DFT results

| compound | symmetry | system | method | remark | result |
|---|---|---|---|---|---|
| Br in place of one Al atom 5.5 Å below the Al-terminated γ-TiAl(110) surface | - | indices of the four-atom cell | rev-vdW-DF2 | this method missed its lab check on pure metals | E$_{sub}$ (Br from HBr(g) − ½H$_{2}$(g), Al to Al(s)) 2.35 eV |
| adsorbate-free Ru(0001) | - | N atom (bonded to 3 Ru of the surface) of adsorbed atomic N, adsorption density 0.99 nm⁻² | PBEsol ΔSCF on r2SCAN+rVV10 geometries | - | Fermi-referenced N 1s XPS binding energy calibrated to a single measured peak 397.30 eV |
| cubic In$_{2}$O$_{3}$ | - | Be-on-In substitution, at the 24d position, 6 × O at ⟨d⟩ = 2.19 Å, all Δμ = 0 relative to the elements | HSE06 | not checked against measurements | midgap formation energy 1.12 eV; defect charge state q (E$_{F}$ at midgap) 1 e; charge-state +3 formation energy (E$_{F}$ at the VB maximum) -1.82 eV; charge-state +2 formation energy (E$_{F}$ at the VB maximum) -1.14 eV; charge-state +1 formation energy (E$_{F}$ at the VB maximum) -0.18 eV; charge-state -1 formation energy (E$_{F}$ at the VB maximum) 2.83 eV |
| gas-phase reaction NiCp2 + H2O → NiCp(OH) + CpH | - | - | PBE0-D3(BJ) | not checked against measurements | molar enthalpy of reaction, Δ_rH_m, at 298 K 96.0 kJ/mol; entropy change of the reaction at 298 K and 1 bar 60 J/(mol K) |
| yttrium and germanium co-doped monoclinic ZrO$_{2}$ (P21/c) on 6.25% and 3.12% of cation sites respectively, with 1.56% of O sites vacant for charge compensation | - | fully relaxed, single Zr$_{29}$Y$_{2}$GeO$_{63}$ SQS | r2SCAN+rVV10 | - | mean atomic charge of Y from Bader analysis 2.24 e; mean atomic charge of Zr from Bader analysis 2.68 e; mean atomic charge of Ge from Bader analysis 2.46 e; mean atomic charge of O from Bader analysis -1.34 e |
| Al$_{2}$Zr$_{3}$ | No. 136 | r2SCAN-relaxed structure | r2SCAN + Boltzmann transport with a constant mean free path | this method missed its lab check; so anisotropic that a polycrystal's value can lie far from the mean | 1/(e·abs(mean R$_{H}$)) at 295 K 2.88 ×10²² cm⁻³; Hall mobility μ$_{H}$ at 295 K per nanometer of mean free path 1.29 cm²/(V s) |
| amorphous multicomponent oxide with In, Ga and Zn cations in a mole ratio of 5:1:6 | - | O atom (bonded to 2 In and 2 Zn; 3.74 Å from the defect) at an O vacancy holding two H (charge +2; as one H on metal and a hydroxyl; the missing O was bonded to 2 In and 1 Ga; nearest metals Ga at 1.7 Å, In at 2.1 Å, Zn at 3.2 Å, In at 3.3 Å and Zn at 3.4 Å) | r2SCAN | not checked against measurements; a learned potential made the glass; without the cell's charged background, about 0.2 eV higher per unit of positive charge; with the core hole its sign may differ | O 1s BE shift (initial state only) vs. mean O BE of the defect-free film 0.01 eV; O 1s binding energy shift in the initial-state approximation, relative to the same atom without the defect 0.00 eV |
| Rh + Sb system (two neutral atoms in free space) | - | most stable electronic state found, E = 0 for the dissociated atoms | scalar-relativistic LDA | not checked against measurements | energy relative to the separated atoms at R = 1.4 Å 40.62 eV; energy relative to the separated atoms at R = 1.5 Å 23.76 eV; energy relative to the separated atoms at R = 1.6 Å 12.85 eV; energy relative to the separated atoms at R = 1.8 Å 1.421 eV; energy relative to the separated atoms at R = 2 Å -2.905 eV; energy relative to the separated atoms at R = 2.2 Å -4.120 eV |